Computed values

We ran B3LYP-D4/C-PCM on the second transition state of Mo-O bond rupture in the wet etching of MoO$_3$ by aqueous HF$_2$⁻ (cluster model MoO$_2$(OH)-OMoO$_2$OH) (4 further explicit waters, etchant at 1 mol/L, a path on which the metal first binds the new group; at this point: Mo-F forms and H transfer) and found that its Mo–O distance to the leaving group is 1.890 Å, its magnitude of the imaginary vibrational frequency is 77 cm^-1, its length of the partially formed Mo-F bond is 3.233 Å and its angle between the incoming and leaving groups at the reaction center is 89 deg.

We ran ωB97X-D3(BJ) on the gas-phase protolysis MoH(CH3O)Cp2 + CH3OH → Mo(CH3O)2Cp2 + H2 and found that its r_Mo–O (new bond in product 1) is 2.01 Å, its MBO(Mo–O) for the new bond in the first product is 0.82, its Hirshfeld atomic charge of molybdenum in product 1 is 0.61 e, its distance between the two newly bonded H atoms in the second product is 0.76 Å and its H–H Mayer bond order (newly formed bond, second product) is 1.00.